Relaxed structures from a DFT study of the etch step (*N)SiF3 + HF(g) → *NH + SiF4(g) (HF breaking the last Si-N back bond; once the site has reacted with 2 HF; the site also has a dative bond) on β-Si3N4(0001) with 6.0 NH2 and 6.0 NH per nm²

They can include metastable forms and reference structures, such as a clean host or a free molecule. Learned potentials proposed many of the starting structures, and made any amorphous part.

A slab (F4H46N68Si45), relaxed in r2SCAN+rVV10 with the first 60 atoms held:
163
Lattice="13.1581 0 0 -6.5791 11.3953 0 0 0 25" pbc="T T F"
H 10.91 0.98 6
H 6.86 1.36 6
H 1.97 1.46 6
H 4.33 4.77 6
H 0.28 5.16 6
H 8.55 5.26 6
H -2.25 8.57 6
H 6.86 8.96 6
H 1.97 9.06 6
H 4.55 1.87 6.36
H -0.66 2.73 6.36
H 9.27 3 6.36
H -2.03 5.66 6.36
H 5.92 6.52 6.36
H 2.69 6.8 6.36
H 4.55 9.46 6.36
H -0.66 10.32 6.36
H -3.89 10.6 6.36
N 8.77 0 7.2
Si 10.49 0.21 7.2
Si 7.73 1.38 7.2
Si 1.52 2.21 7.2
N -0.2 2.39 7.2
N 4.61 2.43 7.2
N 8.75 2.78 7.2
N 2.19 3.8 7.2
Si 3.91 4.01 7.2
Si 1.15 5.18 7.2
Si 8.1 6.01 7.2
N -1.97 6.22 7.2
N 6.38 6.19 7.2
N 2.17 6.58 7.2
N 8.768 7.6 7.2
Si -2.67 7.81 7.2
Si 7.73 8.98 7.2
Si 1.52 9.8 7.2
N -0.2 9.99 7.2
N 4.61 10.02 7.2
N -4.41 10.38 7.2
N 4.39 0 8.65
N 10.98 1.02 8.65
N 1.97 1.37 8.65
N 6.78 1.41 8.65
Si 5.06 1.59 8.65
Si -1.15 2.42 8.65
Si 9.25 3.59 8.65
N -2.19 3.8 8.65
N 4.41 4.82 8.65
N 0.2 5.2 8.65
N 8.55 5.17 8.65
Si -1.52 5.39 8.65
Si 5.43 6.22 8.65
Si 2.67 7.38 8.65
N 4.39 7.6 8.65
N -2.17 8.62 8.65
N 1.97 8.97 8.65
N 6.78 9 8.65
Si 5.06 9.19 8.65
Si -1.15 10.02 8.65
Si -3.91 11.18 8.65
N 8.77 0.011 10.114
Si 10.488 0.2 10.102
Si 7.739 1.398 10.102
Si 1.506 2.212 10.094
N -0.219 2.401 10.097
N 4.634 2.417 10.099
N 8.761 2.8 10.1
Si 3.925 3.995 10.115
Si 1.164 5.188 10.096
Si 8.088 6.004 10.102
N -1.947 6.211 10.103
N 6.358 6.178 10.098
N 2.174 6.597 10.104
N 8.775 7.587 10.115
Si -2.664 7.796 10.104
Si 7.739 8.975 10.106
Si 1.51 9.818 10.101
N -0.214 9.985 10.093
N 4.622 10.013 10.099
N -4.394 10.37 10.093
N 2.203 3.804 10.169
N 2.015 1.343 11.458
Si 5.078 1.551 11.544
N 10.975 1.004 11.557
N 6.796 1.425 11.557
Si -1.17 2.405 11.551
Si 9.244 3.607 11.563
N 4.408 4.795 11.597
N 0.23 5.187 11.557
N 8.54 5.182 11.557
Si -1.5 5.387 11.568
Si 5.414 6.22 11.553
Si 2.654 7.442 11.553
N 4.379 7.599 11.636
N -2.167 8.59 11.555
N 1.969 9.013 11.556
N 6.811 9.002 11.565
Si 5.094 9.183 11.555
Si -1.149 9.981 11.558
Si -3.897 11.172 11.553
N -2.178 11.364 11.649
N -2.191 3.802 11.669
H 2.227 1.963 12.233
N 4.518 2.393 12.924
N 8.734 2.738 12.947
N 6.437 6.242 12.919
N 2.105 6.607 12.948
N -0.152 9.973 12.936
N 4.588 10.058 12.931
Si 10.475 0.216 13.024
Si 7.717 1.36 13.026
N -0.191 2.437 12.953
Si 1.187 5.183 12.978
Si 8.132 6.035 13.01
N -1.972 6.259 12.961
Si -2.663 7.834 13.037
Si 1.538 9.818 13.05
N -4.442 10.387 12.968
H 0.443 1.653 13.057
Si 3.977 3.989 13.063
N -4.37 7.611 13.141
Si 7.74 8.987 13.057
N 8.776 0.013 13.153
N 2.31 3.976 13.494
H 4.166 1.774 13.645
H 9.471 2.726 13.647
H -2.416 5.648 13.646
H 2.799 6.706 13.69
H 5.992 6.766 13.667
H 4.484 9.441 13.728
H -3.748 10.415 13.711
H -0.54 10.566 13.665
H -0.775 2.491 13.776
N 6.742 1.272 14.437
H -0.621 4.538 14.431
H 5.769 4.684 14.424
N 8.67 5.21 14.43
N -2.262 8.723 14.448
N 10.9 1.049 14.489
N 4.756 4.721 14.503
N 0.3 4.949 14.52
H 8.376 4.258 14.587
N 1.879 9.077 14.556
N 6.907 9.067 14.552
H 6.053 1.968 14.667
H 1.62 8.109 14.661
H -1.301 8.87 14.714
H 6.433 9.939 14.735
H 4.514 5.994 14.751
H 11.839 0.993 14.86
F 4.391 7.094 14.884
H 6.351 8.309 14.924
H 2.763 9.221 15.019
Si 1.759 3.649 15.11
H 0.202 5.781 15.093
H 10.243 0.872 15.238
H -2.863 8.578 15.246
H 7.154 0.85 15.255
H 4.472 4.193 15.327
H 8.649 5.759 15.278
F 2.979 2.598 15.479
F 0.606 2.646 15.607
F 2.162 4.719 16.24
